YSc2Zr2 (P4/mbm, #127) | r²SCAN | Y 4d partial density of states at the Fermi level per eV per Y atom: 0.56 | Sc 3d partial density of states at the Fermi level per eV per Sc atom: 0.79 | Zr 4d partial density of states at the Fermi level per eV per Zr atom: 0.84
Hf5AuZn4 (P4/mmm, #123) | r²SCAN (remark: metallic, and in good metals electrons carry most of the heat) | Pugh's ductility index (B/G): 2.94 | compressional wave velocity: 3.90 km/s | sound velocity vT (shear mode): 1.89 km/s | mean sound velocity vm: 2.12 km/s | θD: 241 K | κ_min: 0.62 W/(m K)
Sc4Zr2N3S3 (C2/c) | r²SCAN | mean Bader charge on scandium atoms: 1.69 e | mean Bader charge on zirconium atoms: 1.78 e | mean Bader charge on nitrogen atoms: -2.00 e | mean Bader charge on sulfur atoms: -1.44 e
Rh2SbTe (P-6m2, #187) | r²SCAN | distance between the nearest rhodium and antimony atoms: 2.70 Å | distance between the nearest rhodium and tellurium atoms: 2.72 Å
Sc2TiGa9 (P4/mmm, #123) | r²SCAN | unscreened free-carrier plasma energy ħω_p: 5.78 eV | smallest eigenvalue of the unscreened plasma frequency tensor: 5.70 eV | lowest plasmon energy ħω_pl: 14.80 eV | Q_LSP (−ε′/ε″) at 633 nm: 0.00 | percentage of solar radiation absorbed by an opaque slab: 34 % | fraction of daylight transmitted by a 10-nm-thick film: 13 %
TiTa3Ir4 (P4/mmm, #123) | r²SCAN | bulk modulus B: 285 GPa
CaIn2As2O7 (R32, #155) | r²SCAN | main component Vzz of the EFG tensor at Ca: -1.69 ×10²¹ V/m² | EFG asymmetry parameter η at the Ca site: 0.00 | magnitude of CQ(Ca): 1.66 MHz | highest-frequency Ca NQR line: 0.356 MHz | main component Vzz of the EFG tensor at In: -7.40 ×10²¹ V/m² | EFG asymmetry parameter η at the In site: 0.00
YCuSe2 (C2/m, #12) | r²SCAN | n-type DOS effective mass: 2.4 m₀ | effective density of states in the conduction band at room temperature: 9.5e+19 cm⁻³ | energy separation to the next conduction band: 0.16 eV | effective mass (holes): 0.85 m₀ | valence-band density-of-states effective mass: 1.0 m₀ | effective density of states at the valence band edge at room temperature: 2.5e+19 cm⁻³